At the r2SCAN level, Ti2BTe [R-3m, rhombohedral] (on the lattice of Hf2BTe) shows a lowest optical phonon frequency at Γ (imaginary shown as negative) of 87.83 cm⁻¹. At the rVV10 level, TiZrS4Br4 [C2, monoclinic] shows a volume per atom of 26 Å³/atom. At the PBEsol level, RhAgK2F6 [Fm-3m, cubic] shows a highest Γ-point phonon frequency of the simulation cell of 515.5 cm⁻¹. According to PET-OMAD-S (machine-learned potential), AlGaAsSb [Pmm2, orthorhombic] (-0.5% biaxial strain in the (001) plane) has a volume per atom of 26 Å³/atom. At the LDA level, VS2 [R-3m, rhombohedral] (+1.6% biaxial strain in the (0001) plane, other dimensions held) shows a density of states within about 0.2 eV of the Fermi energy of 0.803 states/eV per atom, an average Fermi velocity of 2.727 10⁵ m/s and a maximum local spin moment of 0.000 Bohr magnetons. According to PBEsol+D3(BJ)-ATM, IrBaNaH6 [F-43m, cubic] has a lowest optical phonon frequency at Γ (imaginary shown as negative) of 118.5 cm⁻¹, an ε∞ (isotropic average) of 3.954, a n∞ (orientational average) of 1.988 and a Δn (ne − no) of 0.000. At the LDA level, Ge2N2O [Cmc21] (+2% uniaxial strain along [010]) shows an energy relative to the unstrained structure of 2.266 meV atom⁻¹ and a uniaxial stress σ (positive in tension) of 2.989 GPa. At the r2SCAN+rVV10 level, Ni2Te [Cmcm, orthorhombic] (+1.5% biaxial strain in the (010) plane) shows a density of states within about 0.2 eV of the Fermi energy of 1.069 states/eV per atom, an energy relative to the unstrained structure of 2.156 meV atom⁻¹ and a mean biaxial stress (tension positive) of 1.205 GPa. According to PBEsol, Nb3Ni [Pm-3n] has an intrinsic resistivity at 300 K of 113 μΩ-cm. At the WC level, ZnCd2 [C2/m, monoclinic] (on the lattice of Au2Zn) shows a density of states within about 0.2 eV of the Fermi energy of 0.296 states/eV per atom and an average Fermi velocity of 13.21 10⁵ m/s. According to PBEsol, WRb3O3F3 [R3, rhombohedral] has a B0 of 32 GPa. At the PET-MAD-S 1.6 (machine-learned potential) level, GaIn2As2Sb [P-3m1, trigonal] (remark: without LO-TO splitting) shows a highest optical phonon frequency at Γ of 146 cm⁻¹. At the HSE06 level, Ni2ZrZn [P4/mmm, tetragonal] shows a lowest optical phonon frequency at Γ (imaginary shown as negative) of 119.1 cm⁻¹. According to r2SCAN, GaAuYCd [F-43m, cubic] (remark: doubtful) has a density of states within about 0.2 eV of the Fermi energy of 0.331 states/eV per atom and an average Fermi velocity of 8.692 10⁵ m/s. According to HSE03, TiTa3Nb2N6 [R32] has a volume per atom of 10 Å³/atom. At the SevenNet-0+D3(BJ) (machine-learned potential) level, Hf2H4Se3S [Cm, monoclinic] (remark: doubtful: it relaxed to a cell whose proportions differ from the given one's by over 8%) shows a formation energy of -0.9 eV per atom. According to r2SCAN, Mn3FeB2 [Fmm2, orthorhombic] (+1% biaxial strain in the (001) plane) has a volume per atom of 9 Å³/atom. According to PET-OMAD-S (machine-learned potential), K2CsSb [Fm-3m, cubic] has a B0 of 14 GPa. According to PET-OMat-S (machine-learned potential), AuPt2Cd3 [P4/mmm, tetragonal] has a highest Γ-point phonon frequency of the simulation cell of 163.4 cm⁻¹. According to HSE06, Zn3Cd2O5 [Cm, monoclinic] (+1.2% uniaxial strain along [100]) (remark: without LO-TO splitting) has a highest optical phonon frequency at Γ of 545 cm⁻¹. At the HSE06 level, Al4NbZr [F-43m, cubic] (+0.5% biaxial strain in the (001) plane) shows a density of states within about 0.2 eV of the Fermi energy of 0.351 states/eV per atom, an energy relative to the unstrained structure of 0.778 meV atom⁻¹ and a mean biaxial stress (tension positive) of 1.511 GPa. At the revM06 level, ThOF2 [Pmmn, orthorhombic] shows a calculated band gap of 9.0 eV. According to HSE06, Ga4SbP3 [P-43m, cubic] has a calculated density of 4.582 g/cm3, an average nearest-neighbor distance of 2.422 Å, a lattice parameter along the a axis of 5.634 Å, an average bond length from P to its 4 closest atoms of 2.403 Å and an average bond length from Sb to its 4 closest atoms of 2.559 Å. At the r2SCAN level, Ti2TaHfN2 [Pm, monoclinic] shows a calculated density of 10.09 g/cm3, an average nearest-neighbor distance of 2.116 Å, a lattice parameter along the a axis of 4.928 Å, a b-axis lattice constant of 3.067 Å, a c-axis lattice parameter of 5.261 Å and a conventional unit cell angle β of 91.33 deg.